Simulation summary

Compound; Space group; Case; Theory; Remark; Result
Co-Ni compound CoNi₅; Cmmm, no. 65; (010) surface plane, film thickness 10.4 Å; DFT-PBEsol; -; work function 5.00 eV
Pt₄S₂Se₃Te₃; Cm, no. 8; freestanding sheet, thickness of 2 layers; HSE06+D3(BJ); -; calculated energy gap 0.00 eV
Mn-Au compound MnAu₃; P6₃/mmc, no. 194; (0001) surface plane, film thickness 11.7 Å; DFT-HSE06; not the ground state; "near-Fermi-level density of states (DOS, window half-width ≈ 0.2 eV) 0.270 states/eV per atom; maximum spin magnetic moment on a single atom 4.625 μ_B"
LuCo₂Ge₂ (lutetium cobalt germanide); I4/mmm, no. 139; Ga_Ge center, sublattice concentration 1/10; optPBE-vdW; -; substitutional energy 0.26 eV
RbWCl₆ (rubidium tungsten chloride); R3̄m, no. 166; vanadium atom occupying a W lattice site, sublattice concentration 1/4; HISS; -; "total magnetization of the cell 3 μ_B; maximum spin magnetic moment on a single atom 1.012 μ_B"
In₂Al₃As₅ (indium aluminum arsenide); Cm, no. 8; (010) surface plane, film thickness 4.1 Å; PET-MAD-S 1.6 (machine-learned potential); -; E_surf 0.59 J m-2
Sr-Zn-Ga compound Sr₃Zn₈Ga₃; P1̄, no. 2; neutral V_Ga center (5-fold site), 28 atoms per supercell; DFT-HSE06; -; near-Fermi-level density of states (DOS, window half-width ≈ 0.4 eV) 0.333 states/eV per atom
Ga2SeS; Pm; sheet, 1 layer; HSE12s; -; calculated energy gap 3.06 eV
Ni3GeSi2; P21/m; -; DFT-HSE06; -; calculated energy gap 0.00 eV
Li2AgAsS4; I-42m; -; PET-MAD-S 1.6 (machine-learned potential); -; average volume per atom 20.8 Å^3/atom
SrAgO2; P4/mmm; -; MS-B86bl; -; near-Fermi-level density of states (DOS, window half-width ≈ 0.4 eV) 0.146 states/eV per atom
L12 Ni₃Pt; -; -; DFT-r2SCAN; -; "near-Fermi-level density of states (DOS, window half-width ≈ 0.4 eV) 1.139 states/eV per atom; spin polarization around the Fermi energy -72.08 %; maximum spin magnetic moment on a single atom 0.879 μ_B"
HfTiIr4Zn2; P4/mmm; neutral Hf vacancy, 32-atom cell, from the pure elements; DFT-r2SCAN; -; defect formation enthalpy ΔHf 5.35 eV
SnSi5Ge6; P2; Sb substituting for Ge (next to 3 Si and 1 Sn), 1 in 12; DFT-HSE06; doubtful: it includes the strain energy of another functional's geometry; substitutional energy 1.16 eV
CoNiSi (cobalt nickel silicide); Pnma, no. 62; (001) surface plane, film thickness 7.0 Å; DFT (LDA); -; calculated energy gap 0.00 eV
Au2Zn2In; P4/mbm; (100) surface, 7.8 Å film; DFT-r2SCAN; -; E_surf 0.71 J m-2